Simulation summary

1. Dy contact on In₂AsP (001): DFT-r2SCAN interface energy -3.53 J/m²
2. CoSi₂ contact on CdS (0001): DFT-r2SCAN interface energy 1.51 J/m²
3. TiSi contact on InAlP₂ (001): DFT-r2SCAN interface energy 0.54 J/m²
4. Ir₂P contact on SiGe (001): DFT-r2SCAN interface energy 0.09 J/m²